compound; system; method; remark; d_avg of the bonds involved in the stretching mode [Å]
uncovered (0001) face of ruthenium; band of the symmetric In-C stretch of CH3 bonded to In (one mode per cell) at the reacting site after the step InMe3 → InMe2* + Me*, cell covering 1.0 square nanometres; DFT-PBEsol; the product may have lower forms; 2.181